First-principles data

- Zn grain-boundary diffusion in fcc Ir along the Σ5 (210)[001] symmetric tilt boundary: r²SCAN (remark: this method missed its lab check) ΔE for moving the solute from its most stable bulk Ir site to the segregation site (negative = downhill) -0.21 eV